When CdAlGaS4 in I-4 (-2% biaxial strain in the (110) plane) is calculated with rev-vdW-DF2, the directionally averaged hole effective mass (harmonic mean) is 0.479 m0, the strain-induced change in total energy is 4.290 meV/atom and the mean in-plane stress σ_∥ (positive = tensile) is -1.673 GPa.

Measurements on TiO2 (anatase, I41/amd) at ambient pressure find a hole mass of 0.8 m_e (298 K). When titanium dioxide-II (at 6 GPa) is calculated with r²SCAN, the directionally averaged hole effective mass (harmonic mean) is 1.106 m0.

We ran PW91 on SrSnS2 in Pmm2 and found that its directionally averaged hole effective mass (harmonic mean) is 0.089 m0.

We ran GGA-PBE on GaAlN2 in P3m1 (+1% uniaxial strain along [1-100]) and found that its directionally averaged hole effective mass (harmonic mean) is 0.610 m0, its strain-induced change in total energy is 0.995 meV/atom and its uniaxial stress (tension positive) is 2.967 GPa.